Computed values

Task: estimate the HSE06 result for near-interfacial V_O in an amorphous SiO2/InGaZnO4 bilayer, both layers amorphous (6.4 Å into the amorphous InGaZnO4 from interface 1, total charge +1, reaction: H in the O vacancy → the vacancy + H on a nearby anion) (remark: one path at one site in one model; not checked against measurements).
Answer: forward energy barrier 1.13 eV, reverse barrier 1.05 eV and reaction energy ΔEr (EFS − EIS) 0.09 eV

Task: estimate the r2SCAN result for a near-interface Si dangling bond with two Si and one O back-bonds at SiO2 on Si-strained Si0.75Ge0.25(001) (0.7 Å into the Si0.75Ge0.25 from interface 2, total charge 0, reaction: Si-H → H in one of that atom's back bonds) (remark: one path at one site in one model; the same calculation in HSE06 missed its lab check).
Answer: forward energy barrier 1.85 eV

Task: estimate the r2SCAN result for a Si dangling bond bonded to two O atoms and one Si atom near the interface between SiO2 and Si(111) (1.4 Å into the amorphous SiO2 from interface 1, total charge 0, reaction: Si• + H2 → Si-H + H) (remark: one path at one site in one model; the released atom ends up bonded, not free; an end point may not be fully relaxed; more than one step, with one saddle converged; the same calculation in HSE06 missed its lab check).
Answer: forward energy barrier 0.52 eV

Q: What does HISS give for the •C≡Si3 defect near the SiO2/4H-SiC(11-20) interface (0.8 Å into the 4H-SiC from interface 2, total charge 0, reaction: C• + H2 → C-H + H) (remark: one path at one site in one model; the same calculation in HSE06 missed its lab check)?
A: The forward energy barrier is 0.99 eV, the reverse barrier is 0.81 eV and the reaction energy ΔEr (EFS − EIS) is 0.18 eV.